Computed values

## FeSeS (Pmn21), at 300 K
r²SCAN results
frequency below which heat is carried in 100 nm grains (50%): 137 cm-1
frequency below which heat is carried in 100 nm grains (90%): 259 cm-1

## La4Al6O15 (No. 15)
r²SCAN results
remark: without LO-TO splitting
top optical phonon: 900 cm-1

## Bi2(SeO3)2(SeO4) (C2/c), holes
HSE06 + spin-orbit coupling results
Seebeck coefficient at 900 K (doping 1e+18 per cm³): 792 μV/K
Seebeck coefficient at 900 K (doping 1e+19 per cm³): 593 μV/K
Seebeck coefficient at 900 K (doping 1e+20 per cm³): 395 μV/K
Seebeck coefficient at 900 K (doping 1e+21 per cm³): 200 μV/K

## Ba2HOBr (No. 156), temperature: 300 K
r²SCAN+rVV10 results
lattice thermal conductivity within one 100 nm grain (a): 3.5 W/(m K)
lattice thermal conductivity within one 100 nm grain (b): 3.5 W/(m K)
lattice thermal conductivity within one 100 nm grain (c): 2.4 W/(m K)